[HSE06 ΔSCF on r²SCAN+rVV10 geometries] NH2/H-terminated Si(100)-(2×1) (one of each per dimer, all NH2 on the same side of the dimer row), F atom (in C5H2F6O2; bonded to C; one of 6 alike) of reacted hexafluoroacetylacetone (enol) (inserted into a surface Si-Si bond), surface coverage 0.85 nm⁻² (remark: its lab check passed, but had no case like this; other products may be lower): binding energy E_b of the fluorine 1s level with respect to the vacuum level of the surface without adsorbates (calibrated to one measured line) = 692.21 eV
[r2SCAN] excess Ni atom dissolved in methylated organosilicate (SiCOH), one –CH3 per Si, charge q = +1, average of all cells (remark: the glass is a bond-switching model): q_Bader(Ni) at the starting point of migration = 0.75 e, net spin moment at the initial site of the migration path = 1 Bohr magnetons, closest-atom distance from Ni at the starting site for migration = 1.95 Å, elastic strain energy of the glass network at the start of migration = 0.71 eV